| crystal | space group | system | functional | result |
|---|---|---|---|---|
| NbPSe | Immm | (100) surface, 5.1 Å film | r²SCAN | density of states within about 0.2 eV of the Fermi level 0.645 states/eV per atom |
| half-Heusler ScAuSn | F-43m, #216 | substitutional bismuth on the tin site (Bi_Sn), 1 out of 8 | GGA-PBEsol | lattice constant a 6.442 Å; mean distance from the doped site to its 4 nearest neighbours 2.862 Å; change in volume per atom 1.077 % |